Formula	Symmetry	Theory	Remark	Result
HgZnC2O6	R-3	MACE-MPA-0 (machine-learned potential)	-	elastic constant C44 14.66 GPa; Poisson's ratio (Hill average) 0.390; longitudinal speed of sound in a polycrystal 4.807 km/s; transverse speed of sound in a polycrystal 2.041 km/s; elastic Debye temperature 306.6 K
Hf2ZrTiO8	P-4m2	DFT (PBE)	doubtful	hole mass (harmonic mean over directions) 1.218 m_e